DFT results

Calculations on a substitutional S dopant adjacent to the H interstitial in Ge (at the measured lattice, charge +1) with DFT-r2SCAN (remark: such values missed their lab check; one k-point can split like atoms by about 0.3 eV) yield a germanium 2p initial-state core-level shift (CLS) in binding energy with respect to the pristine crystal, for the one atom with the lower value among 2 inequivalent types 2.6 Å from the center of the defect of -0.38 eV, an initial-state Ge 2p core-level binding energy shift relative to the pristine crystal, averaged over 3 atoms at 2.6 Å from the defect center (higher value of 2 inequivalent site types at that distance) of 0.83 eV, a mean Ge 2p BE shift vs. defect-free bulk in the initial-state approximation (3 atoms 4.0 Å from the defect centre, lower-valued of 2 groups at this distance) of 0.06 eV, an initial-state Ge 2p core-level binding energy shift relative to the pristine crystal, averaged over 4 atoms at 4.0 Å from the defect center (higher value of 2 inequivalent site types at that distance) of 0.32 eV, an initial-state Ge 2p core-level binding-energy shift relative to the perfect crystal, averaged over 3 atoms 4.2 Å from the defect center of 0.16 eV and an initial-state Ge 2p core-level binding-energy shift relative to the perfect crystal, averaged over 3 atoms 4.8 Å from the defect center of 0.19 eV.